First-principles data

formula; case; functional; remark; result
neutral Cl atom interacting with a neutral Rh atom in vacuum; lowest-energy spin-unrestricted solution found; scalar-relativistic CCSD(T); unlike r2SCAN's; "net number of unpaired electrons at 0.35 Å 0.00; net number of unpaired electrons at 1 Å 0.00"
amorphous SiO2 with 4.1 OH per nm²; "reaction [C2H3O2]* + Hf(NMe2)4 → NMe2* + [C2H3O2]Hf(NMe2)3 (Hf(NMe2)4 = tetrakis(dimethylamido)hafnium) at a full inhibitor layer of acetic acid (bound by AcOH + OH* → C2H3O2* + H2O; 3.4 per nm²), less one molecule per cell,, 1.45 nm² cell"; rev-vdW-DF2//r2SCAN+rVV10; "not checked against measurements; one patch of a glass that a learned potential made; the slab has a lower form"; "reaction energy from the separated reactants to the adsorbed products -1.38 eV; reaction energy from the separated reactants to the separated products -0.58 eV"
neutral Ru atom interacting with a neutral W atom in vacuum; lowest electronic state found, interaction energy divided by the bare nuclear Coulomb repulsion; scalar-relativistic r2SCAN; not checked against measurements; "screening function at an interatomic distance of 0.35 Å 0.0807; screening function at an interatomic distance of 0.4 Å 0.0631; screening function at an interatomic distance of 0.45 Å 0.0494; screening function at an interatomic distance of 0.5 Å 0.0386; screening function at an interatomic distance of 0.6 Å 0.0246; screening function at an interatomic distance of 0.7 Å 0.0164"
gas-phase reaction SnF4(py) → SnF4 + pyridine; py: pyridine; r2SCAN-D4//PBE0-D3(BJ); not checked against measurements; bond dissociation enthalpy at 298 K 129.2 kJ/mol
amorphous In-Ga-Zn oxide (In:Ga:Zn = 4:2:3); "O atom (neighbours In at 2.07 Å (which has 5 O), In at 2.09 Å (4 O), In at 2.20 Å (6 O); 2.55 Å from the defect) at an O vacancy holding one H (charge +1; as H on metal; the missing O was bonded to 3 In; nearest metals In at 2.1 Å, In at 2.2 Å, In at 2.4 Å, In at 3.1 Å and In at 3.2 Å)"; LAK on r2SCAN geometries; "such values missed their lab check; a learned potential made the glass"; "¹⁷O quadrupole coupling constant (C_Q) 5.92 MHz; electric field gradient asymmetry parameter 0.70"
reaction 2 NH* → NH2* + N* on Mo/N-terminated β-Mo2N(001); -; r2SCAN+rVV10//rev-vdW-DF2; not checked against measurements; energy change of the surface reaction, each species adsorbed on its own 0.10 eV
gaseous phosphorus trifluoride (PF3); P atom (bonded to 3 F), molecule in vacuo; HSE06 ΔSCF on r2SCAN+rVV10 geometries; -; "P 2p3/2 BE (vs. E_vac, one-point calibration to experiment) 142.02 eV; ΔE_B(P 2p3/2) relative to P bound to 3 H in PH3(g) 4.98 eV"
Mo_Si in TiSi2(111) (C54 phase, Si termination, depth 4.4 Å); lattice constants ordered a < b < c; RPBE on rescaled rev-vdW-DF2 geometries; "the same calculation in rev-vdW-DF2 missed its lab check on pure metals; the clean surface is partly reconstructed"; reaction energy ΔE for host + Mo(s) → Mo-substituted host + Si(s) 1.57 eV